At the harmonic transition-state theory on RPBE//rev-vdW-DF2 level, CCO* → CO* + C* on Rh(111) shows a log10 of the forward rate constant in s⁻¹ (200 °C) of 6.7, a log10 of the forward rate constant in s⁻¹ (300 °C) of 7.7, a log10 of the forward rate constant in s⁻¹ (400 °C) of 8.5 and a log10 of the backward rate constant in s⁻¹ (300 °C, per site at unit coverages) of 3.1.
According to harmonic transition-state theory on RPBE//rev-vdW-DF2, the decomposition of adsorbed AlH(N(CH3)3) into adsorbed Al(N(CH3)3) and an adsorbed H atom on Cu(111) has a log10 of the forward rate constant in s⁻¹ (200 °C) of 9.1, a log10 of the forward rate constant in s⁻¹ (300 °C) of 9.7, a log10 of the forward rate constant in s⁻¹ (400 °C) of 10.2 and a log10 of the backward rate constant in s⁻¹ (300 °C, per site at unit coverages) of 11.1.
At the harmonic transition-state theory on r²SCAN+rVV10//rev-vdW-DF2 level, scission of surface-bound Rh(CH2CHCH2)2 into surface-bound Rh(CH2CHCH2) and CH2CHCH2 on the Al/Rh termination of RhAl(110) (remark: the same calculation in rev-vdW-DF2 missed its lab check on barriers) shows a log10 of the forward rate constant in s⁻¹ (200 °C) of 5.6, a log10 of the forward rate constant in s⁻¹ (300 °C) of 7.1, a log10 of the forward rate constant in s⁻¹ (400 °C) of 8.2 and a log10 of the backward rate constant in s⁻¹ (300 °C, per site at unit coverages) of 7.8.
According to harmonic transition-state theory on r²SCAN+rVV10//rev-vdW-DF2, the reaction Mo((CH3)3CN)2(N(CH3)2)2* → Mo((CH3)3CN)2(CH3NCH2)(N(CH3)2)* + H* on Mo(110) precovered with 3.4 C2H5 per nm² (surface cell area 1.75 nm²) (remark: the same calculation in rev-vdW-DF2 missed its lab check on clean surfaces' barriers; the layer rearranges into a higher form than its reference, and a lower one may exist; may be too fast, as any rise to the separated fragments isn't counted) has a log10 of the forward rate constant in s⁻¹ (200 °C) of 9.2, a log10 of the forward rate constant in s⁻¹ (300 °C) of 9.9, a log10 of the forward rate constant in s⁻¹ (400 °C) of 10.4 and a log10 of the reaction probability per collision from the gas (300 °C, if the layer doesn't block it) of 0.0.
According to harmonic transition-state theory on optB88-vdW//rev-vdW-DF2, the ring-opening step cyclo[CCH(O)CH2CH2CCHCH2CH]* -> CCHCH2CHCCH2CH2CHO* on the Ir(111) surface (remark: the same calculation in rev-vdW-DF2 missed its lab check on barriers) has a log10 of the forward rate constant in s⁻¹ (200 °C) of 4.6, a log10 of the forward rate constant in s⁻¹ (300 °C) of 6.2, a log10 of the forward rate constant in s⁻¹ (400 °C) of 7.4 and a log10 of the backward rate constant in s⁻¹ (300 °C) of 5.3.
At the harmonic transition-state theory on r²SCAN+rVV10//rev-vdW-DF2 level, the reaction Ti(CH3CH(CH2)CH3)I3* → Ti(CH3C(CH2)CH3)I3* + H* on Al-terminated γ-TiAl(110) (remark: the same calculation in rev-vdW-DF2 missed its lab check on barriers; the slab's lower magnetic state isn't used; further bonds break past the saddle) shows a log10 of the forward rate constant in s⁻¹ (200 °C) of 2.7, a log10 of the forward rate constant in s⁻¹ (300 °C) of 4.5, a log10 of the forward rate constant in s⁻¹ (400 °C) of 5.9 and a log10 of the backward rate constant in s⁻¹ (300 °C, per site at unit coverages) of 5.3.
At the harmonic transition-state theory on r²SCAN+rVV10//rev-vdW-DF2 level, C2H4_ads → CH2CH_ads + H_ads on silicon-terminated Mo5Si3(110) (remark: the same calculation in rev-vdW-DF2 missed its lab check on barriers) shows a log10 of the forward rate constant in s⁻¹ (200 °C) of 5.2, a log10 of the forward rate constant in s⁻¹ (300 °C) of 6.4, a log10 of the forward rate constant in s⁻¹ (400 °C) of 7.3, a log10 of the backward rate constant in s⁻¹ (300 °C, per site at unit coverages) of 7.9 and a log10 of the reaction probability per collision from the gas (300 °C) of 0.0.
At the harmonic transition-state theory on rev-vdW-DF2 level, the reaction H2* + Cl* → HCl* + H* on Mo/N-terminated β-Mo2N(001) (remark: this method missed its lab check on barriers) shows a log10 of the forward rate constant in s⁻¹ (200 °C, per site at unit coverages) of -2.6, a log10 of the forward rate constant in s⁻¹ (300 °C, per site at unit coverages) of 0.4, a log10 of the forward rate constant in s⁻¹ (400 °C, per site at unit coverages) of 2.4 and a log10 of the backward rate constant in s⁻¹ (300 °C, per site at unit coverages) of 12.5.
At the harmonic transition-state theory on RPBE//rev-vdW-DF2 level, the reaction Al(CH3CH(CH2)CH3)3Cl* + TiCpCl2* → Al(CH3CH(CH2)CH3)2Cl* + Ti(CH3CH(CH2)CH3)CpCl2* on Al-terminated Al3Ti(110) (remark: further bonds break past the saddle) shows a log10 of the forward rate constant in s⁻¹ (200 °C, per site at unit coverages) of -10.9, a log10 of the forward rate constant in s⁻¹ (300 °C, per site at unit coverages) of -7.0, a log10 of the forward rate constant in s⁻¹ (400 °C, per site at unit coverages) of -4.2 and a log10 of the backward rate constant in s⁻¹ (300 °C, per site at unit coverages) of 2.6.
According to harmonic transition-state theory on RPBE//rev-vdW-DF2, the reaction NbF5* + Si* → NbF4* + SiF* on Si-terminated NbSi2(10-12) has a log10 of the forward rate constant in s⁻¹ (200 °C, per site at unit coverages) of 6.2, a log10 of the forward rate constant in s⁻¹ (300 °C, per site at unit coverages) of 7.3, a log10 of the forward rate constant in s⁻¹ (400 °C, per site at unit coverages) of 8.2 and a log10 of the backward rate constant in s⁻¹ (300 °C, per site at unit coverages) of -7.0.
According to harmonic transition-state theory on RPBE//rev-vdW-DF2, the dissociation of adsorbed CH3CH2CH2CH into adsorbed CH3CH2CH2C and H on W(110) has a log10 of the forward rate constant in s⁻¹ (200 °C) of 13.0, a log10 of the forward rate constant in s⁻¹ (300 °C) of 13.1, a log10 of the forward rate constant in s⁻¹ (400 °C) of 13.1 and a log10 of the backward rate constant in s⁻¹ (300 °C, per site at unit coverages) of 4.1.
At the harmonic transition-state theory on optB88-vdW//rev-vdW-DF2 level, the reaction CHCHCHCC* → CHCHCC* + CH* on Al-terminated Al3Ta(110) (remark: the same calculation in rev-vdW-DF2 missed its lab check on barriers) shows a log10 of the forward rate constant in s⁻¹ (200 °C) of -5.0, a log10 of the forward rate constant in s⁻¹ (300 °C) of -1.9, a log10 of the forward rate constant in s⁻¹ (400 °C) of 0.3 and a log10 of the backward rate constant in s⁻¹ (300 °C, per site at unit coverages) of 1.1.
At the harmonic transition-state theory on optB88-vdW//rev-vdW-DF2 level, the elementary step CH3CHCH2N(CH3)CH3* + * → CH3N(CH3)CH2CHCH2* + H* on θ-CuAl2(001) with Al termination (remark: the same calculation in rev-vdW-DF2 missed its lab check on barriers) shows a log10 of the forward rate constant in s⁻¹ (200 °C) of -1.3, a log10 of the forward rate constant in s⁻¹ (300 °C) of 1.2, a log10 of the forward rate constant in s⁻¹ (400 °C) of 3.0 and a log10 of the backward rate constant in s⁻¹ (300 °C, per site at unit coverages) of 3.5.
At the harmonic transition-state theory on rev-vdW-DF2 level, HF* → F* + H* on Si-terminated TiSi2(111) in the C54 structure (remark: this method missed its lab check on barriers) shows a log10 of the forward rate constant in s⁻¹ (200 °C) of 9.6, a log10 of the forward rate constant in s⁻¹ (300 °C) of 9.9, a log10 of the forward rate constant in s⁻¹ (400 °C) of 10.1, a log10 of the backward rate constant in s⁻¹ (300 °C, per site at unit coverages) of 0.6 and a log10 of the reaction probability per collision from the gas (300 °C) of -2.2.
At the harmonic transition-state theory on RPBE//rev-vdW-DF2 level, the ScI3* + AlI2* → AlI3* + ScI2* step on the (111) surface of Al3Sc with mixed Al/Sc termination (remark: the barrier may be too low, as DFT didn't follow the whole path; a lower minimum lies just before the saddle) shows a log10 of the forward rate constant in s⁻¹ (200 °C, per site at unit coverages) of 5.9, a log10 of the forward rate constant in s⁻¹ (300 °C, per site at unit coverages) of 7.2 and a log10 of the forward rate constant in s⁻¹ (400 °C, per site at unit coverages) of 7.9.
According to harmonic transition-state theory on r²SCAN+rVV10//rev-vdW-DF2, bromine transfer from adsorbed SiBr3Cl to the Si-terminated TiSi(210) surface (b < c < a setting) to form adsorbed SiBr2Cl (remark: the same calculation in rev-vdW-DF2 missed its lab check on barriers; the saddle is mainly another motion than the bond's breaking) has a log10 of the forward rate constant in s⁻¹ (200 °C) of 10.0, a log10 of the forward rate constant in s⁻¹ (300 °C) of 10.5, a log10 of the forward rate constant in s⁻¹ (400 °C) of 10.8, a log10 of the backward rate constant in s⁻¹ (300 °C, per site at unit coverages) of -6.3 and a log10 of the reaction probability per collision from the gas (300 °C) of -0.5.